DFT results

According to DFT (PBEsol), Co2Ni (space group I41/amd) has a density of states within about 0.4 eV of the Fermi level of 1.076 states/eV per atom, a spin polarisation near the Fermi level of -63.01 % and a largest spin moment on one atom of 1.680 μB.
According to HSE06 hybrid DFT, ordered YSc0.5Ga0.5N2 (010) (space group C2/m) (6.5-Å-thick slab) has an electron affinity of 1.70 eV.
At the HSE06+D3(BJ) level, a 2D sheet of TaWS3Te (space group Cm) (number of layers: 1) (remark: doubtful: it includes the strain energy of another functional's geometry) shows a formation energy of -0.72 eV per atom.
At the HISS level, ordered PbS0.25Se0.75 (010) (space group C2/m) (4.3-Å-thick slab) shows a calculated band gap of 2.38 eV.
At the r2SCAN meta-GGA level, a Te dopant on a P site in ordered Ba2AuAs0.5P0.5 (space group P2/m) (1 out of 4) shows a substitution energy of -1.35 eV.
According to LDA+U, RbAmO2F2 (11-20) (space group R-3m) (4.2-Å-thick slab) has an ionization potential of 5.57 eV.
According to r2SCAN meta-GGA, the (110) surface of Ba2CdAsBi (space group Cmc21) (9.1 Å film) has an ionization potential of 2.63 eV.
At the r2SCAN meta-GGA level, Sc2CuSe (space group Cmcm) shows a calculated band gap of 0.00 eV.
At the MS2 level, a Mg dopant on a Na site in NaAgF4 (space group Fmmm) (1 out of 4) shows a net spin moment of the cell of 1 μB and a largest spin moment on one atom of 0.199 μB.
At the SevenNet-l3i5 (machine-learned potential) level, a Pb dopant on an In site (next to 2 Ca, 8 In and 2 Rh) in CaRhIn4 (space group Pmma) (1 out of 16) shows a substitution energy of 0.40 eV.
At the r2SCAN meta-GGA level, Pd2AuAg2In2 (100) (space group C2/m) (9.1-Å-thick slab) (remark: doubtful: the cells may differ in a second way, such as a distortion that only some of them made, so their differences needn't come from the stated change) shows a surface energy of 0.99 J/m².
According to HSE06 hybrid DFT, a 2D sheet of PtTa2Se6 has a work function of 5.10 eV.
At the HSE06 hybrid DFT level, the (0001) surface of MnFe3 (space group P63/mmc) (5.8 Å film) (remark: doubtful: it includes the strain energy of another functional's geometry) shows a surface energy of 1.92 J/m².
According to r2SCAN+SOC, a neutral vacant Zn site (next to 3 Pd and 9 Zn) in PdZn5 (space group P-62m) (supercell size: 36 atoms, chemical potential limit: Pd-rich) has a formation energy of 0.65 eV.
At the SCAN level, L12 Pt3Ag (space group Pm-3m) shows a density of states within about 0.4 eV of the Fermi level of 0.763 states/eV per atom.
According to r2SCAN meta-GGA, a neutral vacant Zn site (site 1 of 2) in MnNiZn6 (space group P4/mmm) (32-atom host supercell) has a density of states within about 0.4 eV of the Fermi level of 0.357 states/eV per atom, a spin polarisation near the Fermi level of -12.55 %, a net spin moment of the cell of 13.99 μB and a largest spin moment on one atom of 3.767 μB.